First-principles data

We ran r2SCAN on an In atom (bonded to 6 O at 2.05 to 2.32 Å) in amorphous indium gallium oxide with an atomic In:Ga ratio of 2:1 (quenched sample no. 5, free of defects) (remark: such values missed their lab check, which had only other elements; a learned potential made the glass) and found that its quadrupole coupling C_Q of ¹¹⁵In is -257 MHz and its field-gradient asymmetry η is 0.38.
We ran optB88-vdW//rev-vdW-DF2 on CH2C(O)CHCCCH adsorbed on the Rh (100) facet (remark: the same calculation in rev-vdW-DF2 missed its lab check) and found that its formation energy (against CH4(g), H2O(g) and H2(g)) is 5.91 eV.
When gaseous Ti(OMe)4(SMe2) (name: (dimethyl sulfide)tetramethoxotitanium) is calculated with ωB97M-V//ωB97X-D3(BJ), the S 3p share of the orbital emptied by vertical ionization is 64 %, the O 2p share of the orbital emptied by vertical ionization is 20 %, the H 1s share of the orbital emptied by vertical ionization is 10 % and the root-mean-square radius of the orbital emptied by vertical ionization is 2.1 Å.
When the band of the C-C stretch of CH bonded to two C and Ru (the lower in wavenumber of 2 such; one mode per cell) at the reacting site after the step N-H* + RuCp2 → N-Ru(C5H5)* + CpH on β-Si3N4(0001) with 6.0 NH2 and 6.0 NH per nm² (1.5 nm² cell) is calculated with rev-vdW-DF2 (remark: such values missed their lab check in r2SCAN+rVV10; the product may have lower forms), the harmonic wavenumber is 1093 cm-1.
We ran HSE06 on a platinum atom occupying an aluminum lattice site (Pt_Al) in YAl3N4 [Cm] (atomically ordered alloy, substitution at the 2a Wyckoff site, 4 neighbouring N atoms, average site–N distance 1.95 Å) and found that its distance from the Pt atom to its nearest neighbour, N (charge 0) is 1.98 Å, its displacement of the Pt atom from the lattice site (charge 0) is 0.29 Å, its distance from the Pt atom to its nearest neighbour, N (charge -1) is 1.98 Å, its displacement of the Pt atom from the lattice site (charge -1) is 0.62 Å, its distance from the Pt atom to its nearest neighbour, N (charge -2) is 2.09 Å and its displacement of the Pt atom from the lattice site (charge -2) is 0.70 Å.
When SiH3N(CH3)2 + (CH3)2NNH2 → SiH3NHN(CH3)2 + HN(CH3)2 (gas-phase protonolysis) is calculated with transition-state theory with Eckart tunneling on CCSD(T)//ωB97X-D3(BJ) (remark: the same calculation in ωB97M-V missed its lab check on rates), the log10 of the rate constant in cm³ molecule⁻¹ s⁻¹ (100 °C, high-pressure limit) is -28.9, the log10 of the rate constant in cm³ molecule⁻¹ s⁻¹ (200 °C, high-pressure limit) is -26.3, the log10 of the rate constant in cm³ molecule⁻¹ s⁻¹ (300 °C, high-pressure limit) is -24.5 and the log10 of the rate constant in cm³ molecule⁻¹ s⁻¹ (400 °C, high-pressure limit) is -23.2.
When the reaction Al(CH3)* → Al* + CH3* on Al/Rh-terminated RhAl(110) precovered with 4.0 Cl per nm² (surface cell area 1.01 nm²) is calculated with harmonic transition-state theory on RPBE//rev-vdW-DF2 (remark: the layer rearranges into a higher form than its reference, and a lower one may exist; an adsorbed state may be short-lived; the barrier may be too high, as the path starts above the reactants' lowest state), the log10 of the backward rate constant in s⁻¹ (300 °C, per site at unit coverages) is 8.7.
We ran HSE06 on near-interface N_O plus H in an a-Al2O3/a-InGaZnO4 stack (2.7 Å deep in a-Al2O3, measured from interface 1) (remark: one site in one model) and found that its net spin moment (charge state 0) is 0.00 μB.
We ran r2SCAN on heavily zinc-doped AlSb (F-43m, 1.1×10²¹ dopant atoms/cm³ on 6.25% of the aluminum sites) (neutral dopants in a periodic supercell, lattice constants fixed at the undoped r2SCAN+rVV10 values, without SOC) (remark: not checked against measurements) and found that its dopant scattering potential for holes (rms matrix element times cell volume, between states 0.72 Å⁻¹ apart and 0.22 eV from the band edge) is 84 eV Å³.
When an O vacancy with added NH near the interface of amorphous SiO2 on amorphous InGaZnO4 (1.6 Å into the amorphous SiO2 from interface 1) is calculated with r2SCAN (remark: one site in one model; not checked against measurements), the binding energy (positive if bound) relative to a free NH radical (charge 0 before and after) is 7.01 eV, the binding energy (positive if bound) relative to a free NH radical (Fermi level at the VBM of amorphous InGaZnO4) is 2.58 eV, the binding energy (positive if bound) relative to a free NH radical (Fermi level at mid-gap of amorphous InGaZnO4) is 4.09 eV and the binding energy (positive if bound) relative to a free NH radical (Fermi level at the CBM of amorphous InGaZnO4) is 5.60 eV.
We ran LDA on a ZrSSe/SnS2 van der Waals bilayer midway between AbC AbC and AbC BcA stacking, upper ZrSSe layer with S facing SnS2, Se facing vacuum and Zr in between (site order bottom to top, uppercase = anion, coherently strained layers) (remark: not checked against measurements) and found that its energy relative to AbC AbC stacking is 28.77 meV per unit cell, its interlayer spacing between the facing atomic planes is 2.935 Å and its electrostatic potential step (vacuum above minus below) is -22.7 mV.
We ran r2SCAN on an O atom (bonded to 1 In, 1 Ga and 1 Zn; 2.98 Å from the defect) at an O vacancy (charge +2; the missing O was bonded to 2 In and 2 Zn; nearest metals Zn at 2.2 Å, In at 2.2 Å, Zn at 2.6 Å, In at 2.6 Å and Ga at 3.3 Å) in amorphous In-Ga-Zn-O (In:Ga:Zn = 5:1:6) (remark: such values missed their lab check; a learned potential made the glass) and found that its quadrupole coupling C_Q of ¹⁷O is 4.92 MHz and its field-gradient asymmetry η is 0.22.
We ran r²SCAN+rVV10 on one N2 molecule in glassy TiO2 (at one cell's bottleneck, in a ring of 5 Ti and 5 O atoms, centred 1.59 Å from the nearest atom of the undisturbed glass, closest contact N to O 2.25 Å) (remark: not checked against measurements; a learned potential made the glass; bonds of the glass change) and found that its barrier to permeation (highest point of the easiest path through the glass, relative to the free gas) is 3.20 eV, its barrier to diffusion (highest point of the easiest path through the glass, relative to the lowest site) is 2.88 eV and its zero-point correction to the barrier to permeation is 0.07 eV.
We ran LC-ωPBE-D3(BJ)/SMD//B3LYP-D4 on the aqueous-phase hydrolysis of the In-O linkage by water in the In(OH)F(H2O)-OIn(OH)2(H2O) cluster representing In2O3 (hydrolysis pathway, in pure water, 3 extra water molecules treated explicitly) (remark: this method missed its lab check; the change with temperature is unreliable; the metal has fewer neighbors than in many solids, so may react far more easily than its film; the metal may hold too few waters; ωB97M-V's barriers on metals are below measured ones; forms with a further bridge, which can be much lower, were left out) and found that its log10 of the Eyring rate per bond in s⁻¹ (80 °C, in pure water) is 7.7 and its log10 of the Eyring rate per bond in s⁻¹ (160 °C, in pure water) is 8.5.
When a Zn atom (bonded to 4 O; to 5 O without the defect; 1.99 Å from the defect) at an O vacancy (charge +2; the missing O was bonded to 2 Ga and 1 Zn; nearest metals Zn at 2.0 Å, Ga at 2.3 Å, Ga at 2.6 Å, In at 3.0 Å and Ga at 3.7 Å) in amorphous In-Ga-Zn-O (In:Ga:Zn = 1:4:1) is calculated with HSE06 on r²SCAN geometries (remark: such values missed their lab check; a learned potential made the glass; includes a lasting rearrangement of the glass), the quadrupole coupling C_Q of ⁶⁷Zn is -16.1 MHz.
We ran PBEsol on HSE06 geometries on a ruthenium atom occupying a gallium lattice site (Ru_Ga) in hexagonal gallium nitride (charge 0, spin 1/2, about Cs symmetry, nucleus: Ga with 4 N at 1.91 to 1.95 Å, 3.25 Å from the atom with the most spin, mean of 2 alike) (remark: the isotropic part lacks core polarization) and found that its isotropic ⁶⁹Ga hyperfine coupling a is 51.1 MHz and its axial ⁶⁹Ga hyperfine coupling b (A∥ = a + 2b) is 3.06 MHz.